Calculated properties

When Ti substituting for Nb (next to 12 Co and 4 Nb) in TaNb3Co8 (P-4m2) (1 in 6) is calculated with DFT (LDA), the density of states within about 0.4 eV of the Fermi level is 1.425 states/eV per atom.

When B20 nickel monosilicide (001) (6.7 Å thick film) is calculated with DFT-PBE, the density of states within about 0.2 eV of the Fermi level is 0.395 states/eV per atom.